Bi1 O4 Sb1 [Cmmm], (010)-oriented surface, d_slab = 11.2 Å / MACE-MPA-0+D3(BJ) (machine-learned potential) / surface energy σ 0.64 J m-2
chalcopyrite MgSiN2, (110)-oriented surface, d_slab = 9.8 Å / PBE / surface energy σ 2.02 J m-2